A (100)-oriented film of FeSb2O6 (thickness t ≈ 9 Å) was studied in DFT (PBEsol), where its average DOS within approximately ±0.2 eV of the Fermi level equals 0.255 states/eV per atom, its spin polarisation in the vicinity of the Fermi level equals -57.24 % and its highest spin moment of any atom equals 3.531 μ_B.
Within HSE06 hybrid DFT, Mn_Sb in monoclinic Sc3Sb2Te (C2/m) (1 of 10 replaced) is found to have an energy of substitution of 5.92 eV.
H2CoO2 (P-3m1) was studied in r²SCAN+rVV10, where its average DOS within approximately ±0.2 eV of the Fermi level equals 1.021 states/eV per atom, its spin polarisation in the vicinity of the Fermi level equals -100 % and its highest spin moment of any atom equals 2.706 μ_B.
Ag_Pt in hexagonal VPt3 (P6_3/mmc) (1 of 18 replaced) was studied in DFT (PBEsol) (remark: doubtful: the cells may be in different spin or electronic states, so their differences needn't come from the stated change), where its average DOS within approximately ±0.4 eV of the Fermi level equals 0.993 states/eV per atom, its spin polarisation in the vicinity of the Fermi level equals 1.51 %, its M_tot per cell equals 0.399 μ_B and its highest spin moment of any atom equals 0.721 μ_B.
Within r2SCAN meta-GGA, a (100)-oriented film of BaAuSn (around 10 Å in thickness, indices relative to the ordered structure's axes, outermost Sn exchanged for Ge) is found to have an average DOS within approximately ±0.2 eV of the Fermi level of 0.337 states/eV per atom.
Within TASK, Mn_Sn in orthorhombic Ca2SnO4 (Pbam) (1 of 8 replaced) is found to have a M_tot per cell of 3 μ_B and a highest spin moment of any atom of 3.198 μ_B.
The (110) surface of BaCuSn (C2/m) (16.6 Å film) was studied in r2SCAN meta-GGA, where its workfunction equals 2.58 eV.
Within r2SCAN meta-GGA, Cu_Au in rhombohedral HfAuN (R-3m) (1 of 8 replaced) is found to have a unit-cell parameter a of 3.539 Å, a cell length c of 26.80 Å, a mean distance between the dopant and its 15 nearest neighbours of 3.236 Å and a relative variation of the volume per atom of -1.030 %.
Within r2SCAN meta-GGA, the (11-20) rhombohedral BeCd3S2Te2 surface (R3m) (6.3 Å thick film) is found to have a γ_surf of 0.33 J/m^2.
Within WC, cubic PtSe (Fm-3m) is found to have an average DOS within approximately ±0.4 eV of the Fermi level of 0.522 states/eV per atom.
Neutral V_Ag (site 4 of 5) in tetragonal Ag12Zn3Ga (P4/mmm) (calculated in a cell of 32 atoms) was studied in AM05, where its average DOS within approximately ±0.4 eV of the Fermi level equals 0.284 states/eV per atom.
Within MS0, Al2Ga3Sb3Se3 (Pmm2) (remark: doubtful: it includes the strain energy of another functional's geometry) is found to have an enthalpy of mixing ΔH_mix from the Pmm2 end members Al5Sb3Se3 and Ga5Sb3Se3 of 21.64 meV per atom.
the (10-10) hexagonal TaIrCo surface (P6_3/mmc) (3.7 Å thick film) was studied in vdW-DF-cx, where its workfunction equals 4.17 eV.
Within DFT (PBEsol), the (11-20) trigonal Zr4CSb2As surface (P-3m1) (9.0 Å thick film) is found to have an average DOS within approximately ±0.2 eV of the Fermi level of 0.539 states/eV per atom.
the (11-20) trigonal KLiRhF6 surface (P312) (7.8 Å thick film) was studied in r²SCAN+D3(BJ), where its ionization energy equals 7.18 eV.
Neutral H_i in orthorhombic Nb5B2As (Fmmm) (calculated in a cell of 32 atoms) was studied in rev-vdW-DF2, where its average DOS within approximately ±0.4 eV of the Fermi level equals 0.330 states/eV per atom.
Within DFT (PBEsol), cubic Ru9Zn7Sb8 (Fm-3m) is found to have a heat of formation of -0.18 eV per atom.
Within r2SCAN meta-GGA, Y6Cu6InGe2 (C2/m) is found to have a heat of formation of -0.48 eV per atom.
Neutral V_Te in tetragonal BeZnTe2 (P-4m2) (calculated in a cell of 32 atoms) was studied in revPBE0, where its computed largest gap near E_F equals 3.219 eV and its computed energy separation between the highest filled and lowest empty states equals 3.219 eV.
Ir_Pd in monoclinic SrPdPO5 (C2/c) (1 of 4 replaced) was studied in r2SCAN meta-GGA, where its unit-cell parameter a equals 6.393 Å, its unit cell dimension b equals 10.69 Å, its cell length c equals 6.871 Å, its mean distance between the dopant and its 4 nearest neighbours equals 1.882 Å and its relative variation of the volume per atom equals 3.066 %.
Se_S in trigonal Ti3AgS6 (P-31c) (1 of 24 replaced) was studied in DFT (PBEsol), where its energy of substitution equals 0.40 eV.
C_N (site 2 of 2) in monoclinic Sc5ZrN6 (C2/m) (1 of 18 replaced) was studied in r2SCAN meta-GGA, where its unit-cell parameter a equals 5.538 Å, its unit cell dimension b equals 9.590 Å, its cell length c equals 5.538 Å, its mean distance between the dopant and its 6 nearest neighbours equals 2.258 Å and its relative variation of the volume per atom equals 0.732 %.
Neutral V_Zn (next to 3 S and 1 Te) in trigonal Mg2Zn4S5Te (P3) (calculated in a cell of 36 atoms) was studied in r²SCAN+D3(BJ)-ATM, where its M_tot per cell equals 2 μ_B and its highest spin moment of any atom equals 0.406 μ_B.
Pd_Ru in tetragonal SrRu2P2 (I4/mmm) (1 of 10 replaced) was studied in r²SCAN+rVV10, where its energy of substitution equals 0.39 eV.
Within HSE06 hybrid DFT, the (0 0 1) monoclinic CaV2O6 surface (C2/c) (11.1 Å thick film) is found to have an electron affinity χ of 3.71 eV.
tetragonal CaRh2Al2 (P4/nmm) was studied in PET-MAD-S 1.6 (machine-learned potential), where its V/N equals 18.1 A^3/atom.
Within HSE06@PBE, the (10-10) hexagonal YAuO2 surface (P6_3/mmc) (12.2 Å thick film) is found to have a computed VBM–CBM gap of 3.42 eV.
Within rev-vdW-DF2, L12-ordered AgCu3 (remark: doubtful: it includes the strain energy of another functional's geometry) is found to have a heat of formation of 0.08 eV per atom.
Within DFT (PBEsol), Fe substituting for Ni in Ru3IrNiAl5 (P4mm) (1 in 4) is found to have a unit-cell parameter a of 2.972 Å, a cell length c of 14.65 Å, a mean distance between the dopant and its 14 nearest neighbours of 2.699 Å and a relative variation of the volume per atom of 0.023 %.
the (11-20) rhombohedral CsAcS2 surface (R3m) (4.4 Å thick film) was studied in PET-MAD-S 1.6 (machine-learned potential), where its γ_surf equals 0.56 J/m^2.
Within v2-sregTM, orthorhombic ZrTiN (Pmmn) is found to have an average DOS within approximately ±0.4 eV of the Fermi level of 0.696 states/eV per atom.
the (1 0 0) tetragonal CaCo4In6 surface (I-42m) (9.9 Å thick film) was studied in HSE06 hybrid DFT, where its workfunction equals 3.96 eV.